Computed values

compound, space group, case, functional, remark, surface energy [J/m2]
technetium phosphide Tc2P3, No. 12, "(100)-oriented surface, 20.4 Å film", hybrid DFT (HSE06), doubtful: it includes the strain energy of another functional's geometry, 1.51
PuCl3, P63/m, "(0001) surface, 6.2 Å film", DFT (r2SCAN), doubtful: the cell isn't fully relaxed, 0.43
BaSrPt2Ga2 intermetallic, No. 164, "(11-20)-oriented surface, 4.4 Å film", DFT-PBEsol, -, 0.74
Co3Al, P-6m2, "(11-20) surface, 6.4 Å film", WC, doubtful: it includes the strain energy of another functional's geometry, 2.74
Ti2TaW2Mo4 intermetallic, No. 12, "(001)-oriented surface, 13.4 Å film", hybrid DFT (HSE06), doubtful: it includes the strain energy of another functional's geometry, 2.81
Ga2Ti2O7, P21/c, "(010) surface, 14.7 Å film", HSEsol, doubtful: it includes the strain energy of another functional's geometry, 1.05
Al2In3N2P3 (010), No. 44, 7.7 Å film, r2SCAN+rVV10, -, 1.13
W5Ag3, Immm, "(010) surface, 11.3 Å film", DFT (r2SCAN), -, 2.18
Al3Ga2As4Sb (010), No. 44, 4.1 Å film, DFT (r2SCAN), -, 0.61
CoAuCu4Sn6 intermetallic, No. 12, "(100)-oriented surface, 12.5 Å film", SG4, doubtful: it includes the strain energy of another functional's geometry, 1.19
MgHfCuZn intermetallic, No. 216, "(110)-oriented surface, 6.7 Å film", MACE-MPA-0 (machine-learned potential), -, 1.23
SrPtIn, P-62m, "(10-10) surface, 13.1 Å film", r2SCAN+SOC, doubtful: it includes the strain energy of another functional's geometry, 0.84